DFT results

Pb2InSbO6 [R3, No. 146] by r2SCAN+rVV10 → cell volume per atom 13.6 Å³ per atom
MnMo2O8 [P-1, No. 2] by r2SCAN+U → maximum local magnetic moment 2.58 Bohr magnetons, saturation magnetic polarisation Js 0.00 T, ferromagnetic stabilization energy relative to the lowest competing magnetic order -8 meV per magnetic atom
Lu3MgAu2In3 [P-62m] by r2SCAN → net magnetization 0.00 μB per atom
Cs3Pt2Au2Ga [Pmmn, No. 59] by r2SCAN → cell volume per atom 32.4 Å³ per atom
LiVO2 [P63mc, No. 186], element: V by PBEsol+U+V → average linear-response Hubbard U 5.71 eV, average metal–ligand intersite Hubbard V from linear response 0.93 eV, d-orbital contribution to the valence band maximum from PBEsol+U+V 46 %
RhIrO4 [P2/c, No. 13] by r2SCAN → formation energy from the elements -0.90 eV per atom
ZnNiF4 [P21/c, No. 14] by r2SCAN → bulk modulus 137 GPa
VAuAl [P63/mmc] by r2SCAN → bulk modulus 135 GPa